First-principles data

formula & space group & case & method & remark & direction-averaged hole mass m$_h$ (harmonic mean) [m₀] \\
\hline
PbCdCl$_4$ & P2/m, No. 10 & - & DFT-PBE & - & 1.417 \\
zirconium dioxide & Pbcn, No. 60 & in the unit cell of TiO$_2$ & DFT-PBE & doubtful & 1.099 \\